With DFT-r2SCAN, we obtain for the V_S^{0} defect (site 4 of 4) in a sheet of PtHf3S8 (supercell size: 36 atoms) (remark: doubtful) a conduction band minimum below the vacuum level of 5.0 eV.
Calculations on the V_Ga^{0} defect (13-fold site) in Ga4Pt2RhBa [R-3m] (supercell size: 32 atoms) with DFT-r2SCAN yield an average outward displacement of the defect's nearest neighbors of -0.033 Å and a maximum atomic displacement in the host lattice of 0.164 Å.
With DFT-PBEsol, we obtain for CoCr3 [Cmcm] (remark: doubtful) a magnetization M of 0.7 μ_B/atom.
With GAM, we obtain for the O_i^{0} defect in GaZnIr2 [P4/mmm] (32-atom cell, μ_i = μ_i(pure element)) (remark: doubtful: it includes the strain energy of another functional's geometry) a ΔE_f of 3.6 eV.
Calculations on the (110) MgBa2SeO6 surface [Fm-3m] (5.6 Å thick) with DFT-HSE06 yield an ionization potential of 6.2 eV.
With SevenNet-l3i5 (machine-learned potential), we obtain for the Zn_Ge defect (next to 1 Ge, 2 Ir and 1 Rh) in RhIrCa2Ge4 [Amm2] (on 1 of 16 sublattice sites) a substitutional energy of 0.3 eV.
With DFT (LDA), we obtain for BiCuS2 [R-3m] a computed electronic band gap of 0.7 eV. Measurements on BiCuS2 (Pnma) find a band gap of 1.65 eV (approximate value).
With DFT-r2SCAN, we obtain for HgCdMg2Te4 [Amm2] a computed maximum gap around the Fermi energy of 1.222 eV and a computed occupied-unoccupied gap of 1.222 eV.
Calculations on the Ag_Cu defect in CuCoF6 [C2/m] (on 1 of 4 sublattice sites) with r2SCAN+rVV10 (remark: doubtful: the cells may be in different spin or electronic states, so their differences needn't come from the stated change) yield a substitutional energy of 1.7 eV.
Calculations on Li substituting for Si in YSi2 [P6/mmm] (2.78% Li) with DFT-PBEsol yield an electronic density of states near the Fermi level (within about 0.4 eV) of 0.517 states/eV per atom.
Calculations on V6B3C [C2/m] with DFT-r2SCAN yield a volume of 10 A^3/atom.
Calculations on the (010) BiMnCuSe3 surface [P21/m] (5.9 Å thick) with DFT-PBEsol (remark: not the ground state) yield a conduction band minimum below the vacuum level of 4.3 eV.
Calculations on the (110) CuPd8 surface [I4/mmm] (11.5 Å thick) with HISS (remark: doubtful: it includes the strain energy of another functional's geometry) yield a specific surface energy of 1.4 J/m^2.
With DFT (LDA), we obtain for the (001) Mo2V surface [I4/mmm] (4.6 Å thick) (remark: doubtful) a work function φ of 4.3 eV.
Calculations on Sb substituting for Sn (next to 1 S, 3 Se and 2 Te) in Sn2SSe2Te [Imm2] (1 in 12) with r2SCAN+SOC yield an electronic density of states near the Fermi level (within about 0.4 eV) of 0.175 states/eV per atom.
With r2SCAN+SOC, we obtain for the Lu_Sc defect in In3Zn3Sc2 [Pmmm] (on 1 of 8 sublattice sites) an electronic density of states near the Fermi level (within about 0.4 eV) of 0.445 states/eV per atom.
With HISS, we obtain for Al4RhLa2Ge2 [C2/m] an electronic density of states near the Fermi level (within about 0.4 eV) of 0.313 states/eV per atom.
Calculations on GaZnCa6 [I4/mmm] with DFT-r2SCAN yield a volume of 33 A^3/atom.
Calculations on the Ta_Mo defect in AlPd6Mo [P4/mmm] (on 1 of 4 sublattice sites) with r2SCAN+rVV10 yield an electronic density of states near the Fermi level (within about 0.4 eV) of 0.455 states/eV per atom, a spin polarization near the Fermi level of 38.78 %, a total spin moment m_s of the cell of 3.822 μB and a largest atomic spin magnetic moment of 1.202 μB.
Calculations on Rh4Co4Hg4Al3Ga [P-43m] with SOGGA yield a magnetization M of 0.1 μ_B/atom.
Calculations on Ba4SSe3 [R-3m] with DFT-PBEsol yield a Debye temperature (elastic) of 221.9 K.
Calculations on the (100) Pb5SSe2Te2 surface [Imm2] (8.8 Å thick) with DFT-r2SCAN yield an ionization potential of 4.6 eV.
With vdW-DF, we obtain for Zn8Ag4La [C2/m] an electronic density of states near the Fermi level (within about 0.4 eV) of 0.459 states/eV per atom.
With DFT-PBEsol, we obtain for Al substituting for Pt (4-fold site) in Ba2Pt3CuGe4 [C222] (1 in 9) an electronic density of states near the Fermi level (within about 0.4 eV) of 0.484 states/eV per atom.